electron-induced dipolar dissociation of gaseous RuF3(OH) into RuF3⁺ and OH⁻ | ωB97M-V//ωB97X-D3(BJ) (remark: not checked against measurements; a ground state's spin is unsure) | thermochemical threshold E_th(0 K) 11.53 eV
methylated a-SiO2 (SiOCH model) with 2.8 Si-CH3 and 1.4 OH per nm², reaction O-H* + HfCl4 → O-HfCl3* + HCl at a full inhibitor layer of butylphosphonic acid (bound by BuPO3H2 + OH* → PC4H10O3* + H2O; 0.7 per nm²), surface cell area 1.45 nm², p = 10 Pa | transition-state theory on HSE06-D3(BJ)//r2SCAN+rVV10 (remark: not checked against measurements; one patch of a glass that a learned potential made; the slab may have a lower form; with estimated vibrations) | base-10 logarithm of the per-site net rate in s⁻¹ at 150 °C, assuming no competing reactions -8.9 | base-10 logarithm of the per-site net rate in s⁻¹ at 250 °C, assuming no competing reactions -4.7 | base-10 logarithm of the per-site net rate in s⁻¹ at 350 °C, assuming no competing reactions -1.9
H-passivated Si0.5Ge0.5(100)-2×1 surface with one H atom per dimer atom, band of the antisymmetric Hf-Cl stretch of Cl bonded to Hf (2 modes per cell) at the reacting site after the step Si-H* + HfCl4 → Si-HfCl3* + HCl, 1.2 nm² surface cell | rev-vdW-DF2 (remark: not checked against measurements; one random arrangement of the alloy; the product may have lower forms) | infrared intensity I_⊥ (per cell, field perpendicular to the surface plane) 2.7 km/mol
a-MoO3 surface (4.1 OH nm⁻²) representing the native oxide of molybdenum, HfCl4 adsorbed on a full inhibitor layer of butylphosphonic acid (bound by BuPO3H2 + OH* → PC4H10O3* + H2O; 3.4 per nm²), surface cell area 1.46 nm², p = 10 Pa | transition-state theory on rev-vdW-DF2//r2SCAN+rVV10 (remark: not checked against measurements; a structure isn't fully relaxed; one patch of a glass that a learned potential made; with estimated vibrations) | log10 of the fractional coverage of physisorbed or chemisorbed intact molecules in equilibrium with the gas at 250 °C, not counting reactions -4.2
single Cu adatom on Ta(110) with 0.25 ML Zn substituted into the top layer | r2SCAN+rVV10 (remark: the added element's arrangement is assumed) | shortest distance to an Ta atom at the transition state of the lowest-barrier hop 2.52 Å | transition-state height above the clean surface's topmost atom, for the lowest-barrier hop 1.97 Å | q_Bader(TS), lowest-barrier hop -0.40 e | magnitude of the adatom's Hirshfeld spin moment at the transition state of the lowest-barrier hop 0.00 μ_B
interstitial F in amorphous In-Ga-Zn oxide (In:Ga:Zn = 4:1:1), at a site where it rests at charge -1 as a fluoride ion, with F bonded to In at 2.16 Å, In at 2.26 Å, In at 2.38 Å, Fermi level at the conduction band minimum, against ½F2 | DD-PBE0 (remark: a learned potential made the glass; not checked against measurements; one site in one model) | defect formation energy, q = -1 -3.07 eV
Cu2Sb (dicopper antimonide) [P4/nmm] | r2SCAN + SOC + Boltzmann transport (remark: the same calculation in r2SCAN missed its lab check) | a-axis phonon-limited resistivity at 373 K 11.6 μΩ·cm | phonon-limited electrical resistivity along c at 373 K 15.2 μΩ·cm | direction-averaged phonon-limited resistivity at 373 K 12.6 μΩ·cm
Si (silicon), Se(Si) defect, total magnetic moment 1 μB for q = +1 and 0 μB for q = 0 | HISS (remark: from an extrapolated curve; such barriers missed their lab check, and real ones can be far lower) | classical electron capture barrier at charge +1 from the configuration coordinate diagram 0.87 eV
amorphous InGaZnO4 of low density (4.75 g/cm³) | TASK (remark: a learned potential made the glass; this method's gaps are too narrow, to judge by measurements; larger cells give narrower gaps) | calculated E_g with tail states 2.47 eV
*CH3CH2OH → *CH2CH2OH + *H over Mo(110) | rev-vdW-DF2 (remark: this method missed its lab check) | transition-state energy relative to the adsorbed reactant 0.63 eV | energy of the activated complex relative to the reactant in the gas phase -0.29 eV
the Rh vacancy on Si-terminated MnP-type RhSi(011), ideal cut, lowest-energy termination | RPBE (remark: the same calculation in r2SCAN missed its lab check on pure metals' adatoms; a lower path may exist) | migration barrier along [100] 1.79 eV | activation energy for diffusion along [100] (formation + migration), stoichiometric crystal at 300 °C 3.09 eV | hopping barrier across [100] 1.94 eV | sum of formation and migration energies for diffusion across [100], stoichiometric composition at 300 °C 3.24 eV
amorphous indium gallium zinc oxide with an atomic ratio of In:Ga:Zn = 1:3:6, Zn atom (bonded to 5 O; 3.06 Å from the defect) at interstitial H (charge -1; as H on metal; nearest metals Ga at 1.6 Å, Ga at 2.3 Å, Zn at 2.6 Å, Zn at 3.1 Å and Zn at 3.3 Å) | r²SCAN (remark: not checked against measurements; a learned potential made the glass; usually not the lowest form at this charge; without the cell's charged background, about 0.2 eV higher per unit of positive charge; with the core hole its sign may differ) | initial-state Zn 1s core-level shift (CLS) from the mean Zn binding energy in the defect-free film -0.51 eV | Zn 1s BE shift (initial state only, same atom, defective minus pristine) 0.07 eV
a (100) superlattice of rutile TiO2 and SnO2, 1 and 1 cation planes in turn, stress-free, space group Cmm2, the ideal rutile cell's axes, single domain at 0 K and fixed strain | r2SCAN+rVV10 with PBEsol's Born charges and ε∞ (remark: this method missed its lab check; the cell is polar, so this may be a frozen ferroelectric's response; undoped rutile TiO2 comes out much too soft) | lowest principal static dielectric constant 18.1 | second-largest eigenvalue of the total (electronic + ionic) dielectric tensor 25.0 | largest principal static dielectric constant 61.5
unsupported (011) nanosheet comprising 8 cationic layers of orthorhombic Pca21-ZrO2, unpassivated film, in-plane lattice biaxially strained by +3%, c is the polar axis, surface names follow its pre-relaxation polarization | r2SCAN on r2SCAN+rVV10 geometries (remark: not checked against measurements) | total energy of the uncleaved crystal at matching strain relative to that of undeformed monoclinic bulk (space group P21/c) 99.3 meV per cation
Cu (111), bare, reaction Ru(tmm)(CO)3 → Ru(tmm)(CO)2* + CO* (Ru(tmm)(CO)3 = tricarbonyl(trimethylenemethane)ruthenium) at a full inhibitor layer of 1-hexyne (bound by BuCCH → C6H9* + ½ H2; 6.1 per nm²), surface cell area 1.48 nm², p = 10 Pa | transition-state theory on rev-vdW-DF2//r2SCAN+rVV10 (remark: not checked against measurements; a surface atom is drawn up, over an unknown barrier; from a constrained structure, not a true saddle; its electronic state is in doubt; the final products' energy is unknown; with estimated vibrations) | base-10 logarithm of the per-site net rate in s⁻¹ at 150 °C, assuming no competing reactions -38.1 | base-10 logarithm of the per-site net rate in s⁻¹ at 250 °C, assuming no competing reactions -30.9 | base-10 logarithm of the per-site net rate in s⁻¹ at 350 °C, assuming no competing reactions -26.0
isolated Te⁰–I⁰ atom pair, zero of energy at infinitely separated atoms, lowest electronic state obtained | scalar-relativistic LDA (remark: not checked against measurements) | two-body interaction energy at 1.4 Å separation 65.30 eV | two-body interaction energy at 1.5 Å separation 44.37 eV | two-body interaction energy at 1.6 Å separation 29.59 eV | two-body interaction energy at 1.8 Å separation 11.72 eV | two-body interaction energy at 2 Å separation 2.985 eV | two-body interaction energy at 2.2 Å separation -1.033 eV